DFT results

## SrC2-II [C2/c]
HSE06 with spin-orbit coupling where it matters, over all directions results
electron band mass: 0.50 m0

## tetragonal LiCuAl2S4 [I-4]
r2SCAN, without spin-orbit coupling, over all directions results
electron band mass: 0.43 m0